First-principles data

crystal	symmetry	theory	shortest Au–Ge bond length [Å]	shortest Mn–Ge bond length [Å]
orthorhombic Au2MnGe	Pmma	r²SCAN	2.63	2.72